DFT results

PET-OMat-S (machine-learned potential) predicts that tetragonal PrRuGe (space group P4/nmm) has a formation energy per atom of -0.64 eV per atom. DFT-HSE06 predicts that orthorhombic RuCu3Ni5 (space group Imm2) (remark: doubtful: the cell isn't fully relaxed) has a formation energy per atom of 0.05 eV per atom. DFT-HSE06 gives tetragonal NiOsAl4B4 (space group P4/m) (remark: doubtful: it includes the strain energy of another functional's geometry) a formation energy per atom of -0.25 eV per atom. DFT-r2SCAN gives trigonal V6NiP (space group P3) a formation energy per atom of -0.41 eV per atom. r2SCAN+SOC gives orthorhombic YIrGe (space group Pnma) a formation energy per atom of -1.02 eV per atom. optB88-vdW gives monoclinic SnPt2STe3Se2 (space group Cm) (remark: doubtful: it includes the strain energy of another functional's geometry) a formation energy per atom of -0.25 eV per atom. DFT-r2SCAN predicts that trigonal Ni2AgAl3 (space group P3m1) has a formation energy per atom of -0.17 eV per atom. DFT-PBEsol predicts that LaGe3 (space group R-3m) has a formation energy per atom of -0.56 eV per atom.